We ran r2SCAN on ScZrN (P-6m2) (biaxially strained by +1.5% in the (11-20) plane, cell otherwise fixed) and found that its density of states N(E) averaged over approximately E_F ± 0.2 eV is 0.340 states/eV per atom, its elastic strain energy is 6.515 meV per atom and its mean biaxial stress (tension positive) is 4.198 GPa. When CoCu5 (Cmmm) (on the lattice of PdCu5) is calculated with r2SCAN, the density of states N(E) averaged over approximately E_F ± 0.2 eV is 0.350 states/eV per atom, the spin polarization around the Fermi energy is -16.29 % and the maximum local spin moment is 1.888 μB.